Calculations on a zinc substitutional on manganese in Ac2MnNiO6 (C2/m, monoclinic) (sublattice concentration 1/4) with DD-RSH-CAM yield a calculated max. energy gap near EF of 0.967 eV, a calculated energy separation between the highest filled and lowest empty states of 0.257 eV, a total spin moment ms of the cell of 15 μ_B and a maximum local spin moment of 3.126 μ_B.

Calculations on the (101) surface of MoSi2-type Ti2Pd (I4/mmm) (5.9 Å film) with r²SCAN+SOC yield a workfunction of 3.49 eV.

Calculations on a 2D form of Hf2NbSnS8 (P2/m, monoclinic) (2 monolayers) with rVV10 yield a N(E) within ~0.2 eV of EF of 0.280 states/eV per atom.

Calculations on a phosphorus substitutional on nitrogen in TiTaN (P3m1, trigonal) (sublattice concentration 1/9) with mBEEF yield a N(E) within ~0.4 eV of EF of 0.325 states/eV per atom.